Calculated properties

| Formula | Space group | Case | Theory | Remark | Result |
|---|---|---|---|---|---|
| H2ILiSe | Pmma, orthorhombic | neutral missing I atom, 40-atom supercell | mBJ | - | net μ_spin per cell 1 μ_B; largest local magnetic moment (spin contribution) 0.299 μ_B |
| Al5GaN5P | Cm, monoclinic | N-site C (site 2 of 5), 1/15 substitution | GGA-PBEsol | doubtful | net μ_spin per cell 0.333 μ_B; largest local magnetic moment (spin contribution) 0.045 μ_B |
| Cd4MnSe4Te | I-4, tetragonal | Te-site I, 1/4 substitution | HSE06+SOC | doubtful: the k-mesh, or the interpolation on it, may be too coarse | net μ_spin per cell 20.99 μ_B |
| AlF5Tl2 | Cmcm, orthorhombic | Tl-site Zn, 1/8 substitution | GGA-PBEsol | - | net μ_spin per cell 1 μ_B; largest local magnetic moment (spin contribution) 0.227 μ_B |
| AgBiBr6Cs2 | I4/mmm, tetragonal | Br-site Te, 1/18 substitution | LAK | - | net μ_spin per cell 1 μ_B; largest local magnetic moment (spin contribution) 0.458 μ_B |
| BeBr3Cs | C2/m, monoclinic | Br-site Te (5-fold site), 1/24 substitution | WC | - | net μ_spin per cell 1 μ_B; largest local magnetic moment (spin contribution) 0.351 μ_B |
| O4SbSc | I41md, tetragonal | neutral missing Sc atom, 24-atom supercell | MS-B86bl | - | net μ_spin per cell 3 μ_B; largest local magnetic moment (spin contribution) 0.682 μ_B |
| ordered Sn0.5Ge0.5O2 | Cmmm, orthorhombic | O-site As (next to 2 Ge and 1 Sn), 1/16 substitution | EV93 | - | net μ_spin per cell 0.992 μ_B; largest local magnetic moment (spin contribution) 0.442 μ_B |
| Be3S2Se2Zn | Cmm2, orthorhombic | S-site As, 1/8 substitution | GGA-PBEsol | doubtful: the moment doesn't fit the electron count, so bands are partly filled on this k-mesh | net μ_spin per cell 0.630 μ_B; largest local magnetic moment (spin contribution) 0.138 μ_B |
| tetragonal O3SrTi | I4/mcm, tetragonal | O-site F (6-fold site), doped with 4.17% fluorine | EV93 | doubtful: the moment doesn't fit the electron count, so bands are partly filled on this k-mesh | net μ_spin per cell 0.603 μ_B; largest local magnetic moment (spin contribution) 0.110 μ_B |
| InS | - | In-site Ge in a sheet, 1/18 substitution | HSE | doubtful | net μ_spin per cell 1 μ_B |
| AuS2ScSeSn | Cmcm, orthorhombic | Se-site As, 1/6 substitution | r²SCAN | doubtful | net μ_spin per cell 0.250 μ_B; largest local magnetic moment (spin contribution) 0.053 μ_B |
| CsSc2F7 | Cmmm | neutral F interstitial, 30-atom cell | WC | - | net μ_spin per cell 1 μ_B; largest local magnetic moment (spin contribution) 0.483 μ_B |
| willemite-II Si3N4 | I-43d | neutral N vacancy, 28-atom cell | GGA-PBEsol | - | net μ_spin per cell 1 μ_B; largest local magnetic moment (spin contribution) 0.098 μ_B |
| orthorhombic CaO3Ti | - | O-site As (5-fold site), 1/24 substitution | r²SCAN | - | net μ_spin per cell 1 μ_B; largest local magnetic moment (spin contribution) 0.387 μ_B |
| ordered In0.125Ga0.625Al0.25N | P-4m2, tetragonal | N-site Si (next to 1 Al and 3 Ga), 1/16 substitution | optB86b-vdW | - | net μ_spin per cell 0.989 μ_B; largest local magnetic moment (spin contribution) 0.169 μ_B |
| TbAl3B4O12 | R32 | Cl substituting for O (site 1 of 3), 1 in 24 | GGA-PBEsol | - | net μ_spin per cell 11 μ_B; largest local magnetic moment (spin contribution) 5.393 μ_B |
| S2Ti | I41/amd, tetragonal | Ti-site Re, 1/8 substitution | GGA-PBEsol | doubtful | net μ_spin per cell 0.420 μ_B; largest local magnetic moment (spin contribution) 0.157 μ_B |
| Ba2LaRuO6 | P-1 | neutral O vacancy (site 3 of 3), 30-atom cell | r2SCAN+rVV10 | not the ground state | net μ_spin per cell 7 μ_B; largest local magnetic moment (spin contribution) 1.556 μ_B |
| O2SrTl2 | R-3m, rhombohedral | Tl-site Hg, 1/14 substitution | rVV10 | - | net μ_spin per cell 1 μ_B; largest local magnetic moment (spin contribution) 0.176 μ_B |
| Cl12NiSc7 | R-3, rhombohedral | Sc-site Ca (next to 6 Cl), 1/14 substitution | r2SCAN+rVV10 | - | net μ_spin per cell 1 μ_B; largest local magnetic moment (spin contribution) 0.545 μ_B |
| FH4MnO5P | P-1, triclinic | Mn-site Fe, 1/4 substitution | r2SCAN+rVV10 | - | net μ_spin per cell 19 μ_B; largest local magnetic moment (spin contribution) 4.426 μ_B |
| O6Ti2V | P42/mnm, tetragonal | neutral H interstitial defect, 36-atom supercell | PBEsol+SOC | - | net μ_spin per cell 4.999 μ_B; largest local magnetic moment (spin contribution) 1.014 μ_B; magnitude of the largest atomic orbital magnetic moment 0.030 μ_B |
| Ag2CdSnSe4 | I-42m | Bi substituting for Se, 1 in 20 | r²SCAN | doubtful: the moment doesn't fit the electron count, so bands are partly filled on this k-mesh | net μ_spin per cell 0.750 μ_B; largest local magnetic moment (spin contribution) 0.242 μ_B |
| Cu2Ti | Fd-3m, cubic | Ti-site Ta, 1/8 substitution | GGA-PBEsol | doubtful | net μ_spin per cell 13.15 μ_B |
| BaO3Zr | I4/mcm, tetragonal | Zr-site Bi, 1/8 substitution | r²SCAN | doubtful: the moment doesn't fit the electron count, so bands are partly filled on this k-mesh | net μ_spin per cell 0.778 μ_B; largest local magnetic moment (spin contribution) 0.139 μ_B |
| Ni4O8Sr | R-3m, rhombohedral | Ni-site Pd (site 1 of 2), 1/8 substitution | r²SCAN | - | net μ_spin per cell 3.999 μ_B; largest local magnetic moment (spin contribution) 0.873 μ_B |
| Mg3MnO4 | Cmmm | neutral Mg vacancy (site 2 of 2), 32-atom cell | GGA-PBEsol | - | net μ_spin per cell 0.000 μ_B; largest local magnetic moment (spin contribution) 4.069 μ_B |
| NiO6OsTl2 | Fm-3m, cubic | Ni-site Ga, 1/4 substitution | r2SCAN+rVV10 | not the ground state; doubtful: the moment doesn't fit the electron count, so bands are partly filled on this k-mesh | net μ_spin per cell 7.222 μ_B; largest local magnetic moment (spin contribution) 1.753 μ_B |
| Cd5ZnS6 | Pm | neutral Cd vacancy (site 2 of 5), 24-atom cell | r2SCAN+D3(BJ) | doubtful: the moment doesn't fit the electron count, so bands are partly filled on this k-mesh | net μ_spin per cell 1.65 μ_B; largest local magnetic moment (spin contribution) 0.357 μ_B |
| Cs2MgPb | Cmcm, orthorhombic | neutral missing Pb atom, 32-atom supercell | vdW-DF-cx | doubtful: the moment doesn't fit the electron count, so bands are partly filled on this k-mesh | net μ_spin per cell 1.221 μ_B; largest local magnetic moment (spin contribution) 0.016 μ_B |
| La2WO6 | P21/c | neutral La vacancy, 36-atom cell | r²SCAN | doubtful: two programs disagree under PBEsol | net μ_spin per cell 1 μ_B |